Q: What does band alignment in G0W0 (on r2SCAN's bands) give for AgGaMgTe3 (310) (C2221, No. 20)?
A: The EA (G0W0) is 4.19 eV.